Simulation summary

formula; space group; method; result
BaRu4B4; P42/n, no. 86; r²SCAN; "elastic constant (C11) 281 GPa; elastic constant (C12) 154 GPa; elastic constant (C13) 164 GPa; elastic constant (C33) 371 GPa; elastic constant (C44) 104 GPa; elastic constant (C66) 101 GPa"
ZrNbMn4; R3m; r²SCAN; "elastic constant (C11) 222 GPa; elastic constant (C12) 13.1 GPa; elastic constant (C13) 30.9 GPa; elastic constant (C33) 189 GPa; elastic constant (C44) 80.2 GPa; elastic constant (C14) 4.9 GPa"
BaNi9P5; P63/mmc, no. 194; r²SCAN; "elastic constant (C11) 274 GPa; elastic constant (C12) 104 GPa; elastic constant (C13) 131 GPa; elastic constant (C33) 250 GPa; elastic constant (C44) 81.5 GPa"
TbRh3C; Pm-3m, no. 221; r²SCAN; "elastic constant (C11) 326 GPa; elastic constant (C12) 158 GPa; elastic constant (C44) 79.9 GPa"
Ti3Mo; Immm, no. 71; r²SCAN; "elastic constant (C11) 233 GPa; elastic constant (C12) 103 GPa; elastic constant (C13) 88.6 GPa; elastic constant (C22) 202 GPa; elastic constant (C23) 103 GPa; elastic constant (C33) 193 GPa"
ZnFeVO4; C2/m; r2SCAN+U; elastic constant (C46) 16.9 GPa
Sc3Zn3N; Fd-3m; r²SCAN; "elastic constant (C11) 235 GPa; elastic constant (C12) 50.5 GPa; elastic constant (C44) 79.5 GPa"
CaGeO3 wollastonite; -; r²SCAN; "elastic constant (C45) 0.0 GPa; elastic constant (C46) 3.1 GPa; elastic constant (C56) 1.0 GPa"